Simulation summary

- HgAu2SnSe3S in Cm, (010) surface: RPBE (remark: relaxed again to an a axis 21% longer than its try's) ΔE_H (RPBE) 0.18 eV